Within HSE06, an O vacancy near the interface of nitrided SiO2 on Si0.75Ge0.25(110) strained to Si (at a depth of 3.4 Å in amorphous SiO$_2$ from interface 1, 2-fold coordinated by Si) (remark: one site in one model) is found to have a total spin magnetic moment (q = +1) of 1 μ_B, a minimum silicon–silicon separation across the vacancy in the +1 charge state of 3.81 Å and a largest Hirshfeld-projected spin on any one atom, an Si atom, charge state +1 of 0.62 μ_B.

Within HSE06 on r2SCAN geometries, an O atom (bonded to 4 Zn; 2.45 Å from the defect) at interstitial H (charge -1; as a hydroxyl; nearest metals Zn at 2.3 Å, Zn at 2.3 Å, Ga at 2.4 Å, Zn at 2.4 Å and Zn at 2.6 Å) in amorphous Ga-Zn oxide (Ga:Zn = 1:5) (remark: such values missed their lab check; a learned potential made the glass; it may ionize in a larger cell; metals trap two of the electrons, and in HSE06 such forms are almost never as stable as charge +1) is found to have a ¹⁷O quadrupolar coupling constant C_Q of -1.92 MHz.